With RPBE+D3, we obtain for a two-dimensional (2D) nanosheet of 4H-tin diselenide (thickness 1 layer) an electron affinity of 5.11 eV. In experiments on SnSe2 (P-3m1), the electron affinity is 5.18 eV (n-type).
Calculations on a sheet of In2SeS in R3m (2 layers) with r2SCAN (remark: doubtful) yield an electron affinity of 4.38 eV.
Calculations on a two-dimensional (2D) nanosheet of Sb2 Se2 Te1 in R3m (thickness 1 layer) with PBEsol+D3(BJ) (remark: doubtful) yield an electron affinity of 4.93 eV.
Calculations on the (11-20) surface of Cd2SeTe in P3m1 (6.7 Å film) with TPSS yield an electron affinity of 3.75 eV.
Calculations on a thin film exposing the (100) face of Al3 As5 Ga2 (parent-cubic {110} orientation, thickness of about 8 Å, with replacement of the outermost arsenic by antimony) with PBE0@PBE yield an electron affinity of 3.49 eV.
With PBEsol, we obtain for the (11-20) surface of Ge2TeSe in R3m (10.1 Å film) an electron affinity of 4.26 eV.
With HSE03, we obtain for a (1 0 0)-oriented O6 Sn1 Sr2 Zr1 surface in P4/mbm (11.6 Å thick layer) an electron affinity of 3.34 eV.
Calculations on the (11-20) surface of Al3P2As in P3m1 (5.9 Å film) with HSE06@PBE yield an electron affinity of 4.92 eV.
Calculations on the (0001) surface of Li2MnO2 in P-3m1 (10.5 Å film) with PBEsol (remark: doubtful) yield an electron affinity of 1.34 eV.
Calculations on the (11-20) surface of SiGe in P3m1 (4.0 Å film, hydrogen-capped) with PBEsol0 yield an electron affinity of 2.36 eV.
Calculations on a (11-20)-oriented C1 Ge5 Si2 surface in P3m1 (9.4 Å thick layer) with r2SCAN yield an electron affinity of 4.53 eV.
With PBE+D3(BJ), we obtain for a (11-20)-oriented Cd2 S1 Se1 surface in P3m1 (4.3 Å thick layer) an electron affinity of 3.67 eV.